Calculated properties

formula, symmetry, case, method, remark, result
ordered Hf₀.₅Zr₀.₅O₂, Pc, "yttrium on the hafnium site neighboring the oxygen vacancy, polar orthorhombic phase, Hf and Zr in alternate (001) planes, charge -1, on the O site with 2 Hf at 2.12 to 2.24 Å and 2 Zr at 2.15 to 2.26 Å, atom: O with 1 Zr at 2.05 Å, 1 Hf at 2.07 Å and 1 Y at 2.17 Å, 2.2 Å from the defect", PBEsol ΔSCF on r2SCAN geometries, such values missed their lab check, O 1s core-level shift relative to the same site in the perfect crystal -0.41 eV; ΔEB(O 1s) relative to the perfect-crystal O site average -0.64 eV
4H-SiC, -, "fluorine on the carbon site neighboring vanadium on the silicon site, 4H polytype, charge +3, spin 1/2, on the quasi-cubic site of C and the quasi-cubic site of Si, about C1 symmetry, nucleus: F with 1 Si at 1.82 Å, part of the defect, 2.82 Å from the atom with the most spin", r2SCAN on HSE06 geometries, "rough, as it's sensitive to the k-mesh; in a test radical the isotropic part was over 25% off the all-electron value", isotropic part of the fluorine-19 hyperfine coupling 10.0 MHz; anisotropic ¹⁹F hyperfine constant b (A∥ = a + 2b) 2.06 MHz
hydrogen-covered (112̄0) surface of 4H-SiC, -, "neutral As atom on Si's site, periodic cell with a 1.07 nm² cross section", r2SCAN+rVV10, this method missed its lab check, "surface segregation energy from the fifth layer, negative if favourable -0.93 eV; segregation energy from the fifth atomic layer to the second atomic layer (negative if favourable) 0.10 eV; third-layer segregation energy relative to the fifth layer, negative if favourable 0.03 eV; segregation energy from the fifth atomic layer to the fourth atomic layer (negative if favourable) 0.00 eV; segregation energy from the fifth atomic layer to the top atomic layer, with that site's H gone to the gas as ½ H2 (negative if favourable) -2.56 eV"
the reaction HCOOH* → HCOO* + H* on Ir(111) precovered with 7.8 CO per nm², -, 1.03 nm² cell, harmonic transition-state theory on rev-vdW-DF2, "this method missed its lab check on clean surfaces' barriers; the layer rearranges into a higher form than its reference, and a lower one may exist; any barrier to entering the layer is left out", "log10(sr) at 300 °C, with sr the reactive sticking coefficient without blocking by the layer -2.9"
clean AlN(101̄0) surface, -, "ordered monolayer of the carboxylic acid C13H23F3O2 (R-COOH → RCOO* + H*, R = 12,12,12-trifluorododecyl, H* on a surface anion), coverage 4.32 molecules nm⁻², 2 per surface cell", rev-vdW-DF2, this kind of calculation missed its lab check; such changes were mostly too negative, Φ_coated − Φ_uncoated (step in E_vac at zero band bending) 0.35 eV
amorphous In-Zn mixed oxide with a molar In-to-Zn ratio of 1:1, -, "O atom (bonded to 3 In and 1 Zn; 3.76 Å from the defect) at an O vacancy (charge 0; the missing O was bonded to 2 In and 2 Zn; nearest metals In at 1.7 Å, In at 2.0 Å, Zn at 2.1 Å, Zn at 2.5 Å and In at 3.6 Å)", DFT-r2SCAN, not checked against measurements; a learned potential made the glass; with the core hole its sign may differ, "O 1s binding energy shift without final-state effects, relative to the O average in the defect-free film 0.15 eV; initial-state contribution to the O 1s binding energy shift, referenced to the same atom with no defect present 0.01 eV"
hydroxylated anatase TiO₂ (001) facet with 4.7 singly coordinated OH groups per nm², -, "surface Ti atom (bonded to 6 O; 1.5 Å below the adsorbate-free surface's top heavy atom) beside intact adsorbed SiF4, surface coverage 0.78 nm⁻²", HSE06 ΔSCF on r2SCAN+rVV10 geometries, "its lab check passed, but had no case like this; the real surface's full reconstruction is left out; less sure for a transition metal in a compound", Ti 2p3/2 chemical shift referenced to the substrate's own Ti 2p3/2 line -0.12 eV
adsorbed MoI₂ + adsorbed H → adsorbed MoI + adsorbed HI on Si-terminated Mo₅Si₃(110), -, -, rev-vdW-DF2, this method puts whole depositions too far uphill, "surface reaction energy ΔE, each adsorbate in its own cell 2.59 eV"
RuAl(110) with a terrace Cl coverage of 4.0 nm⁻², -, "etch step *RuCl + *Cl → RuCl2(g) (the Ru is an adatom, and takes Cl from the terrace), lateral cell area of 1.00 nm²", rev-vdW-DF2//r2SCAN+rVV10, not checked against measurements; its electronic state is in doubt; r2SCAN+rVV10's magnetism here may be an artefact; the open-shell product is less sure, ΔE to the separated products 5.09 eV; desorption energy of the gas-phase product from its most stable adsorbed configuration found 4.61 eV
MoSi2, I4/mmm, "F trapped at a vacancy of Si, F next to 1 Mo and 4 Si, including the vacancy's formation, F taken from HF with release of H2, removed Si referred to the pure element", DFT-r2SCAN, not checked against measurements; vacancy energies converge slowly with the cell's size in this crystal, heat of solution without zero-point correction 3.36 eV; dissolution energy including zero-point vibrational energy 3.29 eV
gaseous W(CO)4(SMe2), -, name: tetracarbonyl(dimethyl sulfide)tungsten, binary-encounter-Bethe (BEB) theory on G0W0 levels//ωB97X-D3(BJ), not checked against measurements, total electron-impact ionization cross section at 50 eV 27.4 Å²; total electron-impact ionization cross section at 70 eV 29.2 Å²; total electron-impact ionization cross section at 100 eV 28.7 Å²; total electron-impact ionization cross section at 200 eV 23.2 Å²; total electron-impact ionization cross section at 500 eV 13.8 Å²; total electron-impact ionization cross section at 1000 eV 8.45 Å²
hydroxylated monoclinic HfO₂(1̄11) slab carrying 2.3 bridging and 2.3 terminal OH groups per square nanometer, -, "band of the Hf-Cl stretch of Cl bonded to Hf (mixed with the skeletal bend at Hf bonded to two Cl and three O; 2 modes per cell) at the reacting site before the step (O)2HfCl2* + H2O → (O)2HfCl(OH)* + HCl (earlier: HfCl4 binds at O-H and loses Cl as HCl, then the grafted group loses Cl as HCl to another O-H), lateral cell size 1.3 nm²", r2SCAN+rVV10, "such values missed their lab check in r2SCAN+rVV10; less sure, as it couples to atoms that were held", minimum harmonic wavenumber among the band's modes 373 cm-1; max. harmonic freq. in the band 387 cm-1; harmonic wavenumber for polarization perpendicular to the surface 382 cm-1; ω_harm (E ∥ surface) 387 cm-1
H at an interstitial site in amorphous In-W oxide (In:W = 5:1 at. ratio), -, "charge -1 (hydroxyl), O–In bond lengths 2.15 and 2.23 Å, H to next O 1.85 Å", DFT-r2SCAN, a learned potential made the glass; this method's wavenumbers just missed their lab check, harmonic O-H stretching frequency 3498 cm-1; O–H distance 0.976 angstrom; H Bader charge 0.58 e
"aqueous cleavage of the Ge-Ge bond of Ge(OH)2-Ge on an edge of a ten-atom cage cut from germanium and capped with H, as on a (100) face (a cluster model of germanium) by OH⁻", -, "3 additional explicit H₂O, etchant at 1 mol L⁻¹, associative reaction path", ωB97M-V/SMD//B3LYP-D4, this method missed its lab check, electronic energy of the product complex relative to the isolated reactants -50.8 kJ/mol
amorphous In-Ga-Zn-O (In:Ga:Zn = 5:1:6), -, "In atom (bonded to 5 O; 3.97 Å from the defect) at interstitial H (charge +1; as a hydroxyl; nearest metals Zn at 2.4 Å, In at 2.5 Å, In at 2.6 Å, In at 2.7 Å and In at 3.0 Å)", DFT-r2SCAN, "not checked against measurements; a learned potential made the glass; the structure isn't a minimum in HSE06; without the cell's charged background, about 0.2 eV higher per unit of positive charge; with the core hole its sign may differ", "In 1s binding energy shift without final-state effects, relative to the In average in the defect-free film 0.30 eV; initial-state contribution to the In 1s binding energy shift, referenced to the same atom with no defect present -0.12 eV"
Si–Si bond oxidation in SiH₂F-SiH₃ (Si cluster model) by aqueous ClO⁻, -, "explicit solvation by 3 extra waters, 1 molar etchant, oxidation in more than one elementary step", ωB97M-V/C-PCM//B3LYP-D4, "this method missed its lab check; no saddle was found, so a constrained structure stands in for it", "ΔG_TS1 relative to the sum of the isolated reactants (Si–O bond making, T = 25 °C) 37.3 kJ/mol"
m-ZrO₂, -, "scandium on the zirconium site neighboring the oxygen vacancy, lowest-energy configuration for each charge state", DFT-r2SCAN, not checked against measurements, "relaxation volume of the defect with charge +1, electron chemical potential at the VBM -1.6 Å^3; ΔV_rel (q = +1, EF = EC) -1.5 Å^3; dΔE_f/dε for (001) in-plane biaxial strain (positive in tension), q = +1, εF = 0 at the VBM 38 meV/%; strain sensitivity of the charged-state formation energy at the VBM, q = +1, uniaxial tensile stress along [100], signed per unit tensile strain 18 meV/%"
Dy₂O₃, Ia3̄, "gold on the dysprosium site, Wyckoff position 24d, coordinated by 6 O at an average distance of 2.28 Å", DFT-HSE06, "spin-orbit coupling matters here, and is left out; less sure for a partly filled d or f shell; a charge may not be stable; the host's gap may be too narrow", (2-/4-) transition level above the valence band 5.23 eV; (2-/4-) transition level below the conduction band 0.23 eV
amorphous Ga-Zn mixed oxide with a molar Ga-to-Zn ratio of 1:2, -, "O atom (bonded to 4 Zn; 3.13 Å from the defect) at an O vacancy (charge +2; the missing O was bonded to 1 Ga and 2 Zn; nearest metals Zn at 2.0 Å, Ga at 2.0 Å, Zn at 2.2 Å, Ga at 3.2 Å and Zn at 3.2 Å)", DFT-r2SCAN, such values missed their lab check; a learned potential made the glass; includes a lasting rearrangement of the glass, C_Q(¹⁷O) 3.15 MHz; electric field gradient asymmetry parameter 0.29
surface reaction Hf(N(CH₃)₂)3(NH)* → Hf(N(CH₃)₂)3* + NH* on HfN(100) with mixed Hf/N termination, -, -, RPBE//rev-vdW-DF2, this method puts whole depositions too far uphill, "surface reaction energy ΔE, each adsorbate in its own cell 1.67 eV"
"Ge(111), with one Br on each top Ge atom", -, "etch step (*Ge)3GeBr + NH3(g) → (*Ge)3Ge(NH2) + HBr(g) (NH3 replacing Br), 1.25 nm² cell", r2SCAN+rVV10, not checked against measurements; other bonds change too, "ΔEr from isolated reactants to desorbed products 0.78 eV; reaction energy before product desorption, relative to the separated reactants 0.42 eV; desorption energy of the product molecule 0.35 eV"
amorphous In-Ga oxide (In:Ga = 1:5), -, "Ga atom (bonded to 4 O at 1.83 to 1.89 Å), defect-free, quenched sample 6", DFT-r2SCAN, such values missed their lab check; a learned potential made the glass, gallium-71 quadrupolar coupling C_Q -16.1 MHz; electric field gradient asymmetry parameter 0.44
TiSi2, Cmcm, "I trapped at a vacancy of Ti, I next to 10 Si and 3 Ti, one Si atom moved from its own site to a site of Ti, including the vacancy's formation, I taken from HI with release of H2, removed Ti referred to the pure element", DFT-r2SCAN, not checked against measurements, heat of solution without zero-point correction 8.57 eV; dissolution energy including zero-point vibrational energy 8.59 eV
2×1-reconstructed Si(100) slab with both atoms of every dimer singly F-terminated, -, "Cl atom (bonded to Al; Cl-Al 2.12 Å; one of 2 alike) of intact adsorbed AlCl3, surface coverage 0.85 nm⁻²", PBEsol ΔSCF on r2SCAN+rVV10 geometries, "not checked against measurements; at best metastable, as a reacted form is lower", "EB(Cl 2p3/2) − EB(Cl 2p3/2, Cl bonded to Al in AlCl₃ gas) -1.53 eV"
clean InAs(111)B(2×2) slab, -, "reaction Ga(C2H5)3(g) → Ga(C2H5)2* + C2H5* (dissociative adsorption) at two atoms of one trimer (bare As and bare As), 1.92 nm² slab cell", ωB97M-V//r2SCAN+rVV10, not checked against measurements; other bonds change too, "overall reaction energy, from the separated reactants to the product -0.21 eV"
solute Ge at the Mo(110)/bcc-Ta(110) CSL heterointerface, -, "one solute per 0.63 nm² of interface, lattice-matched at 9:8 surface cells with a 19.5° twist, mismatch strain of 1.1% and 1.1% taken up by Ta", DFT-r2SCAN, "this method missed its lab check; an idealized interface, with no sites tried inside the Ta; an atom of the conductor has entered the other material", "Rice-Wang change in work of separation per solute atom, solute on the Mo fracture surface (negative if embrittling) -1.40 eV; ΔW_sep (solute on the Mo fracture surface) -0.36 J m⁻²"
SiCl2CH3 adsorbed on Co/Si-terminated CoSi2(110), -, -, optB88-vdW//rev-vdW-DF2, the same calculation in rev-vdW-DF2 missed its lab check, "reaction energy of formation from gaseous CH₄, SiH₄, HCl and H₂ -2.57 eV"
alpha-quartz SiO2, P3221, "S on O's site next to Zr on Si's site, net spin 1 μB at charge +3 and 0 μB at charge +2, in a metastable form at charge +3", DD-r2SCAN, it has rearranged away from the named sites; an unsure charge correction, (3+/2+) triple donor level above the valence band 1.50 eV; (3+/2+) triple donor level below the conduction band 9.09 eV
gaseous YCl3(NMe3), -, name: trichloro(trimethylamine)yttrium, G0W0@ωB97X-D3(BJ)//ωB97X-D3(BJ), not checked against measurements, "binding energy of the occupied level numbered 13 from the HOMO, degenerate sets counted once 23.6 eV; binding energy of the occupied level numbered 14 from the HOMO, degenerate sets counted once 24.3 eV; binding energy of the occupied level numbered 15 from the HOMO, degenerate sets counted once 30.2 eV; binding energy of the occupied level numbered 16 from the HOMO, degenerate sets counted once 33.0 eV"
"Ge-doped GaSb (F-43m, 2.7×10²⁰ cm⁻³, 1.56% of Ga sites substituted)", -, "periodically arranged neutral impurities, cell dimensions from r2SCAN+rVV10 for the undoped crystal, no spin-orbit interaction", DFT-r2SCAN, not checked against measurements, theoretical energy gap of the pure host crystal 0.506 eV
V_S–NH complex near the a-Al₂O₃/monolayer MoS₂ interface, -, "located in the single layer of MoS₂, 1.5 Å off interface #1", HSE06+D3(BJ), one site in one model, total spin magnetic moment (q = 0) 0.00 Bohr magnetons
the reaction MoO2(acac)2(g) + 3/4 Al(CH3)3(g) → Mo(s) + 3/4 Al(acac)(CH3)2(g) + 1/2 CH2CCHCCH(g) + 9/2 HCHO(g), -, acac: acetylacetonate, ωB97M-V with measured sublimation enthalpies, this method missed its lab check, enthalpy change of the reaction at 298 K 4.87 eV